DFT results

Within r2SCAN+rVV10, Cs$_6$AgSbTe in P-6, No. 174 is found to have a formation energy per atom of -0.6 eV atom⁻¹.

Within r2SCAN+rVV10, ordered RbW$_{1.5}$Mo$_{1.5}$Te$_3$ in P-6, No. 174 is found to have a net spin moment of 0.0 μB per atom.

Within r²SCAN, cubic NiS$_2$ is found to have a net spin moment of 0.0 μB per atom.

KReCl$_4$ in P4/mmm, No. 123 was studied in r²SCAN, where its formation energy per atom equals -1.3 eV atom⁻¹.